First-principles data

B32 Lu7 Os1 Re2 Th1 V5 (space group Pm) by DFT-r2SCAN => G 209 GPa, Young's modulus (Y) 479 GPa
GeAs2Te2Se2 (space group R-3m) by r²SCAN+D4 => G 25 GPa, Young's modulus (Y) 62 GPa
Cu2 Mg1 Sn1 (space group P6_3/mmc) by DFT-r2SCAN => G 29 GPa, Young's modulus (Y) 79 GPa
ScTi2B2N2 (space group R-3m) by DFT-r2SCAN => G 218 GPa, Young's modulus (Y) 510 GPa